Simulation summary

amorphous InGaZnO4, O atom (bonded to 1 Ga and 3 Zn; 2.48 Å from the defect) at an O vacancy holding two H (charge 0; as two H on metals; the missing O was bonded to 3 In and 1 Ga; nearest metals Ga at 1.7 Å, In at 2.1 Å, In at 2.3 Å, In at 2.6 Å and Zn at 3.4 Å) by HSE06 on r²SCAN geometries (remark: such values missed their lab check; a learned potential made the glass) → ¹⁷O quadrupole coupling constant (C_Q) -3.88 MHz